Simulation summary

In4Se3S (P3m1) by MACE-MPA-0+D3(BJ) (machine-learned potential) → bulk modulus 32 GPa
Al2AsSb (P4/mmm) by DFT-PBEsol → bulk modulus 76 GPa